loss of one H atom from adsorbed CH3OH to the Ir(111) surface, leaving CH3O* and H*, at an oxygen precoverage of 9.7 atoms per nm², lateral cell area: 1.03 nm² / optB88-vdW//rev-vdW-DF2 (remark: not checked against measurements; the layer rearranges into a higher form than its reference, and a lower one may exist; the search may have missed a lower arrangement of the layer) / reaction energy with each species adsorbed separately: 1.06 eV
Rh(COD)(Cp)(ads) + O(ads) → Rh(cyclo[CH2CH2CHCHCH2CHCHCH])(Cp)(ads) + OH(ads) on Rh(100), cod: 1,5-cyclooctadiene / RPBE//rev-vdW-DF2 (remark: this method puts whole depositions too far uphill; an adsorbate's ring lies on the surface, and has nearly left its metal) / reaction energy with each species adsorbed separately: -0.40 eV
CHOH* → HCO* + H* on the Al-terminated NiAl(100) surface / optB88-vdW//rev-vdW-DF2 (remark: not checked against measurements) / reaction energy with each species adsorbed separately: -1.61 eV
CH3CHCC(ads) → CH3CCC(ads) + H(ads) on CoSi2(110) with mixed Co/Si termination / RPBE//rev-vdW-DF2 (remark: not checked against measurements) / reaction energy with each species adsorbed separately: 0.05 eV
bond scission of adsorbed CH2CH2NCH2 that gives C2H4* and CH2N* on the Al-terminated (10-11) surface of Ni2Al3 / RPBE//rev-vdW-DF2 (remark: not checked against measurements) / reaction energy with each species adsorbed separately: -0.90 eV
CH2C(CH2)NH(ads) → CH2C(CH2)N(ads) + H(ads) on HfN(100) with mixed Hf/N termination / optB88-vdW//rev-vdW-DF2 (remark: not checked against measurements) / reaction energy with each species adsorbed separately: 0.06 eV
the reaction CH3OH* → CH2OH* + H* on Mo(110) precovered with 8.9 Cl per nm², 1.12 nm² cell / rev-vdW-DF2 (remark: not checked against measurements; the layer rearranges into a higher form than its reference, and a lower one may exist) / reaction energy with each species adsorbed separately: 1.00 eV
otherwise clean Ge(001)-2×1, reaction GeH2* → GeH* + H* (decomposition of an adsorbed fragment; the group's H moves to a surface Ge atom that is bonded to its site) bridging neighbouring atoms of two dimers in one row (Ge and Ge), 2.56 nm² cell / rev-vdW-DF2//r2SCAN+rVV10 (remark: not checked against measurements; other bonds change too; the surface rearranged as it relaxed) / ΔrE: -0.44 eV